crystal	space group	case	theory	theoretical band gap [eV]	measured
Li1 Na1 Nb1 P1 S6	R3	-	GW (G₀W₀@PBE)	1.67	-
Al2 As2 Ga1 P1 (010)	Imm2	12.0 Å film	HSE06@PBE	1.80	-
HfZrSi2	Pmc21	(010) surface, 10.5 Å film	DFT (PBEsol)	0.00	-
In1 N3 Sc1 Y1	Imm2	-	DFT-LDA	1.08	-
B1 C1 V1 (11-20)	P-6m2	6.9 Å film	DFT-LDA	0.00	-
ordered Ta0.4Nb0.6N	C2	-	TPSS	0.00	-
ordered Cd0.5Hg0.5Te (11-20)	P3m1	6.9 Å film	optB86b-vdW	1.37	-
Al3 As2 Sb1 (11-20)	P3m1	4.1 Å film	HSE06@PBE	2.40	-
Cu4 S4 Ti1	I-42m	-	WC	1.44	-
MoWS4	-	sheet	HSE06 hybrid DFT	2.33	-
rock-salt ZrN	Fm-3m	(110) surface, 11.3 Å film	LDA (VWN)	0.00	bulk ZrN (NaCl type, Fm-3m): band gap = 0 eV (a metal, no gap)
Ga1 Hf1 (11-20)	P-6m2	9.4 Å film	DFT-LDA	0.00	-
Ir3 Pt1	Pmmn	-	DFT (PBE)	0.00	-
Ga1 In2 N3	Cmc2_1	-	DFT-LDA	0.38	-
ordered In0.5Al0.5Sb (11-20)	R3m	4.5 Å film	DFT (PBE)	1.31	-
Cd3 S1 Se1 Te1	Imm2	-	HSE06@PBE	1.13	-